Pb3Zn2S2Te3 (Cm), (010) surface, 6.1 Å film; HISS+SOC; electron affinity (EA) 4.6 eV
NiZnAl4 (Fddd, #70), Si-on-Al substitution, 1/16 substitution; r2SCAN meta-GGA; electronic density of states near the Fermi level (within about 0.4 eV) 0.272 states/eV per atom